cubic Tl₃SbBr₆ (space group Fm3̄m, No. 225) (on the lattice of Cs3SbBr6) was studied in r2SCAN meta-GGA, where its average nearest-neighbor distance ⟨d_NN⟩ equals 3.193 angstrom and its average distance from the Tl site to its first coordination shell equals 4.152 angstrom.
tetragonal RuCa₂LiO₆ (space group I4/m, No. 87) was studied in HSE06 hybrid DFT (remark: doubtful: the cells may differ in a second way, such as a distortion that only some of them made, so their differences needn't come from the stated change), where its maximum site-projected spin moment equals 0.662 μ_B.
Within HSE06+D3, rhombohedral N (space group R3̄c, No. 167) (at 0.5 GPa) is found to have an average nearest-neighbor distance ⟨d_NN⟩ of 1.102 angstrom, a minimum first-shell distance around N of 1.101 angstrom and a longest N bond length in the first coordination shell of 1.102 angstrom.
Within SCAN, tetragonal Pt₃Sc₂Ca (space group P4/mmm, No. 123) (+3% uniaxial strain along [001]) is found to have a mean density of states in a window of roughly ±0.2 eV centred on E_F of 0.512 states/eV per atom.
RbTe (space group P-62m) (at 0.5 GPa) was studied in DFT (PBEsol) (remark: doubtful: the gap is so narrow that the bands may be inverted), where its electron effective mass equals 0.20 m_e.
Within DFT (PBEsol), tetragonal GaFeMnW (space group P4̄2m, No. 111) is found to have a mean density of states in a window of roughly ±0.4 eV centred on E_F of 0.548 states/eV per atom and a relative energy E_rel (reference: F4̄3m ordering) of 34.07 meV per atom.
monoclinic CdAg₂GeS₃Se (space group Cm, No. 8) was studied in PET-OMat-S (machine-learned potential), where its B_0 equals 51 GPa.
monoclinic MnAl₂Mg₂S₆ (space group C2/m, No. 12) was studied in PBEsol+SOC (remark: doubtful), where its orientationally averaged effective hole mass (harmonic average) equals 1.352 m_e.
triclinic AlGaCdSe₂TeS (space group P1, No. 1) was studied in PET-OMAD-S+D3(BJ) (machine-learned potential) (remark: without LO-TO splitting), where its highest optical phonon frequency at Γ equals 435 1/cm.
Within AM05, alpha-Ta₂C (remark: without LO-TO splitting) is found to have a highest optical phonon frequency at Γ of 673 1/cm.
orthorhombic SrSnO3 (space group Pnma) (+1.8% shear strain between [001] and [010]) was studied in DFT-LDA, where its orientationally averaged effective hole mass (harmonic average) equals 1.899 m_e.
Within r2SCAN meta-GGA, Ti5CrMn6 (space group Immm) is found to have a volume per atom of 12.6 Å^3/atom.
monoclinic Sn₂Li₄S₅O (space group Cm, No. 8) was studied in r2SCAN meta-GGA, where its calculated lowest direct band-gap energy E_dir equals 1.270 eV.
Within DFT-LDA, a sheet of InGa2TeSe2 (+3% uniaxial strain in its plane, at right angles to a shortest lattice vector, other dimensions held) (remark: doubtful) is found to have an electron affinity χ of 4.29 eV.
Within HSE06 hybrid DFT, cubic CoRb₃H₆ (space group Fm3̄m, No. 225) (+1.2% biaxial strain in the (111) plane) is found to have a strong-absorption edge at α = 10 × 10⁴ cm⁻¹ of 5.230 eV, a 589 nm reflectivity of 8.201 %, a refractive index n (λ = 589 nm) of 1.803, an extinction coefficient k at 589 nm of 0.000, a refractive index n (λ = 193 nm) of 1.929 and an extinction coefficient k at 193 nm of 1.171.
Within BLYP, tetragonal PdHf₂Sb₃ (space group P4̄m2, No. 115) is found to have an E_form of -0.35 eV atom⁻¹.